DFT results

With DFT-PBE, we obtain for AlB3N2P2 in R3m, rhombohedral a directionally averaged hole effective mass (harmonic mean) of 0.409 m0.